Formula, System, Functional, Remark, Result
sublimation 2 Zn(C4H7O2)2(s) → Zn2C16H28O8(g) (C4H7O2 has SMILES CC(C)C(=O)[O-]), "chain structure, space group P21, 4 formula units per primitive cell", rev-vdW-DF2, "this method missed its lab check on differences between like compounds; the volume may be wrong, to judge by measurements; this functional's sublimation energies depend on the pseudopotentials", static sublimation energy (no vibrations) 240.6 kJ/mol; sublimation enthalpy at 298 K (estimated as the static energy minus 2RT) 235.6 kJ/mol
solid-phase ZrBr4, "molecular crystal, space group Pa-3, 8 formula units per primitive cell, hypothetical packing copied from the Ti analogue", r²SCAN-D4//rev-vdW-DF2, "the same calculation in rev-vdW-DF2 missed its lab check on differences between like compounds; the real compound may be bridged, and far less volatile", static sublimation energy (no vibrations) 52.8 kJ/mol; sublimation enthalpy at 298 K 47.8 kJ/mol; D4 dispersion part of the static sublimation energy 33.7 kJ/mol
solid Ru(C5Me5)(C5H7N2) (C5H7N2 has SMILES Cc1cc(C)[n-]n1), "molecular crystal, space group P212121, 4 formula units per primitive cell", r²SCAN-D4//rev-vdW-DF2, the same calculation in rev-vdW-DF2 missed its lab check on differences between like compounds, static sublimation energy (no vibrations) 110.2 kJ/mol; sublimation enthalpy at 298 K 103.6 kJ/mol; D4 dispersion part of the static sublimation energy 65.6 kJ/mol
sublimation 1/2 Ga2(C8H14BO)2(Me)4(s) → GaBC10H20O(g) (C8H14BO has SMILES [O-]B1C2CCCC1CCC2), "molecular crystal, space group Ibam, 2 formula units per primitive cell", rev-vdW-DF2, this method missed its lab check on differences between like compounds; this functional's sublimation energies depend on the pseudopotentials, static sublimation energy (no vibrations) 172.1 kJ/mol; sublimation enthalpy at 298 K (estimated as the static energy minus 2RT) 167.1 kJ/mol
the sublimation Ti2(OiPr)4Cl4(s) → Ti2(OiPr)4Cl4(g), "molecular crystal, space group P21/c, 2 formula units per primitive cell", rev-vdW-DF2, this method missed its lab check on differences between like compounds; this functional's sublimation energies depend on the pseudopotentials, static sublimation energy (no vibrations) 140.8 kJ/mol; sublimation enthalpy at 298 K 136.8 kJ/mol; energy to separate the crystal into unrelaxed molecules 143.8 kJ/mol; energy change of a free molecule on relaxing from its shape in the crystal -3.0 kJ/mol
solid-phase Hf(C5H5)2Cl2, "hypothetical molecular crystal built by substitution into the Zr analogue's structure, P-1, 4 f.u. per primitive cell", r²SCAN+rVV10//rev-vdW-DF2, the same calculation in rev-vdW-DF2 missed its lab check on differences between like compounds, static sublimation energy (no vibrations) 114.9 kJ/mol; sublimation enthalpy at 298 K 109.6 kJ/mol
the sublimation ZrCl4(s) → ZrCl4(g), "chain structure, space group P2/c, 2 formula units per primitive cell", PBE0-D4//rev-vdW-DF2, the same calculation in rev-vdW-DF2 missed its lab check on differences between like compounds, static sublimation energy (no vibrations) 95.0 kJ/mol; sublimation enthalpy at 298 K 90.2 kJ/mol; D4 dispersion part of the static sublimation energy 66.1 kJ/mol
transfer of BiI3 from the crystal to the gas phase, "layered crystal, R-3, 2 formula units in the primitive cell", r²SCAN+rVV10//rev-vdW-DF2, the same calculation in rev-vdW-DF2 missed its lab check on differences between like compounds, static sublimation energy (no vibrations) 150.0 kJ/mol; sublimation enthalpy at 298 K 145.1 kJ/mol
solid Ti(C5H5)(C3H3N2)Cl2 (C3H3N2 has SMILES c1cn[n-]c1), "crystalline molecular solid, Pbca phase, Z = 8 per primitive cell", r²SCAN-D4//rev-vdW-DF2, the same calculation in rev-vdW-DF2 missed its lab check on differences between like compounds, static sublimation energy (no vibrations) 98.7 kJ/mol; sublimation enthalpy at 298 K (estimated as the static energy minus 2RT) 93.7 kJ/mol; D4 dispersion part of the static sublimation energy 52.3 kJ/mol
solid Hf(BH4)4, "molecular crystal, space group P-43m, 1 formula unit per primitive cell, hypothetical packing copied from the Zr analogue", PBE0-D4//rev-vdW-DF2, the same calculation in rev-vdW-DF2 missed its lab check on differences between like compounds; the crystal has an imaginary mode, static sublimation energy (no vibrations) 50.6 kJ/mol; sublimation enthalpy at 298 K 46.3 kJ/mol; D4 dispersion part of the static sublimation energy 59.7 kJ/mol
solid Pr(C5HMe4)3 (C5HMe4 has SMILES Cc1c(C)c(C)[cH-]c1C), "molecular crystal, space group R-3, 2 formula units per primitive cell", r²SCAN-D4//rev-vdW-DF2, the same calculation in rev-vdW-DF2 missed its lab check on differences between like compounds, static sublimation energy (no vibrations) 134.6 kJ/mol; sublimation enthalpy at 298 K 130.3 kJ/mol; D4 dispersion part of the static sublimation energy 91.0 kJ/mol
Ga(C2H7N)H3(s) (C2H7N = CNC in SMILES notation), "molecular crystal, SG C2/c, 4 f.u./primitive cell", r²SCAN-D4//rev-vdW-DF2, the same calculation in rev-vdW-DF2 missed its lab check on differences between like compounds, static sublimation energy (no vibrations) 73.6 kJ/mol; sublimation enthalpy at 298 K 68.9 kJ/mol; D4 dispersion part of the static sublimation energy 27.3 kJ/mol
solid Al(C8H13O3)3 (C8H13O3 has SMILES CC([O-])=CC(=O)OC(C)(C)C), "molecular crystal, SG P21/c, 4 f.u./primitive cell", PBE0-D4//rev-vdW-DF2, "the same calculation in rev-vdW-DF2 missed its lab check on differences between like compounds; the volume may be wrong, to judge by measurements", static sublimation energy (no vibrations) 132.7 kJ/mol; sublimation enthalpy at 298 K (estimated as the static energy minus 2RT) 127.7 kJ/mol; D4 dispersion part of the static sublimation energy 168.4 kJ/mol
solid W(C3H6N2)(CO)5 (C3H6N2 has SMILES [C-]1=[NH+]CCN1), "molecular crystal, SG P-1, 2 f.u./primitive cell", PBE0-D4//rev-vdW-DF2, the same calculation in rev-vdW-DF2 missed its lab check on differences between like compounds, static sublimation energy (no vibrations) 119.2 kJ/mol; sublimation enthalpy at 298 K 113.1 kJ/mol; D4 dispersion part of the static sublimation energy 100.4 kJ/mol
"solid Ta(C5H15N2Si)2(C7H7)(NtBu) (C5H15N2Si has SMILES CN(C)[N-][Si](C)(C)C, C7H7 has SMILES [CH2-]c1ccccc1)", "molecular crystal, SG P21/c, 4 f.u./primitive cell", rev-vdW-DF2, this method missed its lab check on differences between like compounds; this functional's sublimation energies depend on the pseudopotentials, static sublimation energy (no vibrations) 148.1 kJ/mol; sublimation enthalpy at 298 K (estimated as the static energy minus 2RT) 143.2 kJ/mol; energy to separate the crystal into unrelaxed molecules 154.3 kJ/mol; energy change of a free molecule on relaxing from its shape in the crystal -6.2 kJ/mol
sublimation 1/2 Al2(C4H7O2)2(Et)4(s) → AlC8H17O2(g) (C4H7O2 has SMILES CC(=O)C(C)[O-]), "crystalline molecular solid, P-1, 2 formula units per primitive unit cell, crystallographic disorder removed in the model", r²SCAN-D4//rev-vdW-DF2, the same calculation in rev-vdW-DF2 missed its lab check on differences between like compounds, static sublimation energy (no vibrations) 141.6 kJ/mol; sublimation enthalpy at 298 K (estimated as the static energy minus 2RT) 136.6 kJ/mol
sublimation Cu2(C10H21N2)2(s) → Cu2(C10H21N2)2(g) (C10H21N2 has SMILES CCC(C)N=C(C)[N-]C(C)CC), "crystalline molecular solid, C2/c, 2 formula units per primitive unit cell, crystallographic disorder removed in the model", r²SCAN-D4//rev-vdW-DF2, "the same calculation in rev-vdW-DF2 missed its lab check on differences between like compounds; the crystal's structure is less sure, from a coarse mesh", static sublimation energy (no vibrations) 123.9 kJ/mol; sublimation enthalpy at 298 K 123.3 kJ/mol; D4 dispersion part of the static sublimation energy 92.8 kJ/mol
"solid Sr(C9H23N3)(C2H12B2N)2 (C9H23N3 has SMILES CN(C)CCN(C)CCN(C)C, C2H12B2N has SMILES [BH3-][N+]([BH3-])(C)C)", "molecular crystal, space group P21/c, 4 formula units per primitive cell, hypothetical packing copied from the Ba analogue", PBE0-D4//rev-vdW-DF2, the same calculation in rev-vdW-DF2 missed its lab check on differences between like compounds, static sublimation energy (no vibrations) 124.5 kJ/mol; sublimation enthalpy at 298 K (estimated as the static energy minus 2RT) 119.5 kJ/mol; D4 dispersion part of the static sublimation energy 118.1 kJ/mol
solid Zr(C4H14NSi2)(OiPr)(C5H5)2 (C4H14NSi2 has SMILES C[SiH](C)[N-][SiH](C)C), "crystalline molecular solid, P21/c, 4 formula units per primitive unit cell, crystallographic disorder removed in the model", PBE0-D4//rev-vdW-DF2, the same calculation in rev-vdW-DF2 missed its lab check on differences between like compounds, static sublimation energy (no vibrations) 103.8 kJ/mol; sublimation enthalpy at 298 K (estimated as the static energy minus 2RT) 98.8 kJ/mol; D4 dispersion part of the static sublimation energy 118.1 kJ/mol
sublimation 1/3 Al3(NMe2)3H6(s) → AlC2H8N(g), "molecular crystal, SG P21/c, 4 f.u./primitive cell", PBE0-D4//rev-vdW-DF2, the same calculation in rev-vdW-DF2 missed its lab check on differences between like compounds, static sublimation energy (no vibrations) 161.6 kJ/mol; sublimation enthalpy at 298 K 154.8 kJ/mol
solid Ga(C17H30N3)(Me)2 (C17H30N3 has SMILES C1CCC(N=C([N-]C2CCCCC2)N2CCCC2)CC1), "molecular crystal, space group Pbcn, 4 formula units per primitive cell, hypothetical packing copied from the Al analogue", r²SCAN+rVV10//rev-vdW-DF2, the same calculation in rev-vdW-DF2 missed its lab check on differences between like compounds, static sublimation energy (no vibrations) 145.4 kJ/mol; sublimation enthalpy at 298 K (estimated as the static energy minus 2RT) 140.4 kJ/mol
the sublimation 1/4 Ta4Cl16F4(s) → TaCl4F(g), "molecular crystal, space group I-4, 1 formula unit per primitive cell", rev-vdW-DF2, this method missed its lab check on differences between like compounds; this functional's sublimation energies depend on the pseudopotentials, static sublimation energy (no vibrations) 93.8 kJ/mol; sublimation enthalpy at 298 K 89.2 kJ/mol
sublimation 1/2 Ga2(dmae)2Cl4(s) → GaC4Cl2H10NO(g), "molecular crystal, SG P21/c, 2 f.u./primitive cell", rev-vdW-DF2, this method missed its lab check on differences between like compounds; this functional's sublimation energies depend on the pseudopotentials, static sublimation energy (no vibrations) 140.0 kJ/mol; sublimation enthalpy at 298 K 133.5 kJ/mol
sublimation Cu2(iPr-guan)2(s) → Cu2(iPr-guan)2(g), "molecular solid, space group C2221, 2 formula units in the primitive cell", PBE0-D4//rev-vdW-DF2, the same calculation in rev-vdW-DF2 missed its lab check on differences between like compounds, static sublimation energy (no vibrations) 112.5 kJ/mol; sublimation enthalpy at 298 K 109.0 kJ/mol; D4 dispersion part of the static sublimation energy 135.3 kJ/mol